1T-tantalum carbosulfide (P-3m1) was studied in r2SCAN+rVV10, where its DOS at the Fermi level (SOC included) equals 0.26 per eV per atom and its cohesive energy Ec including the spin-orbit interaction equals 7.00 eV/atom.
Within r²SCAN, ordered Hf0.5Zr0.5N (P63/mmc) is found to have a DOS at the Fermi level (SOC included) of 0.06 per eV per atom and a cohesive energy Ec including the spin-orbit interaction of 7.26 eV/atom.
PtTeSe4 (C2/m) was studied in r2SCAN+rVV10, where its DOS at the Fermi level (SOC included) equals 0.09 per eV per atom.
Au4La3Ge4 (Immm) was studied in r²SCAN, where its DOS at the Fermi level (SOC included) equals 0.28 per eV per atom.
TaTi2S6 (P-31m) was studied in r2SCAN+rVV10, where its DOS at the Fermi level (SOC included) equals 0.40 per eV per atom and its cohesive energy Ec including the spin-orbit interaction equals 5.42 eV/atom.
Within r²SCAN, Bi5Cu4S10 (C2/m) is found to have a DOS at the Fermi level (SOC included) of 0.37 per eV per atom.
TaGe2 (tantalum digermanide) (P6222) was studied in r²SCAN, where its DOS at the Fermi level (SOC included) equals 0.36 per eV per atom.
Within r²SCAN, BiSr3O6 (R-3) is found to have a DOS at the Fermi level (SOC included) of 0.70 per eV per atom.
Ta2Te2Se (C2/m) was studied in r2SCAN+rVV10, where its DOS at the Fermi level (SOC included) equals 0.37 per eV per atom.
Within r2SCAN+rVV10, SnBiAs (C2/m) is found to have a DOS at the Fermi level (SOC included) of 0.42 per eV per atom.
TaBS (P-3m1) was studied in r2SCAN+rVV10, where its DOS at the Fermi level (SOC included) equals 0.16 per eV per atom and its cohesive energy Ec including the spin-orbit interaction equals 6.78 eV/atom.
Within r2SCAN+rVV10, IrCa2B (R3m) is found to have a DOS at the Fermi level (SOC included) of 0.52 per eV per atom and a cohesive energy Ec including the spin-orbit interaction of 4.82 eV/atom.